Computed values

| Crystal | Space group | Theory | Onset of direct absorption at 1 per μm [eV] | Theoretical onset above band gap [eV] | Onset of direct absorption at 10 per μm [eV] | Direct absorption at 589 nm [per μm] | Efficiency of an ideal solar cell 0.5 μm thick by direct absorption [%] |
|---|---|---|---|---|---|---|---|
| MgZn2(AsO4)2 | P21/c | r²SCAN shifted to the HSE06 gap | 5.38 | 0.48 | 6.02 | 0.00 | 0.0 |